| crystal | case | method | number of unpaired electrons outside 4f shells in charge state +1 | number of unpaired electrons outside 4f shells in charge state 0 | number of unpaired electrons outside 4f shells in charge state -1 | number of unpaired electrons outside 4f shells in charge state -2 | number of unpaired electrons outside 4f shells in charge state -3 |
|---|---|---|---|---|---|---|---|
| bromellite (beryllium oxide) | Gd-on-Be substitution (Gd_Be) | DFT-r2SCAN | 0.0 | 1 | 0.0 | 1 | 0.0 |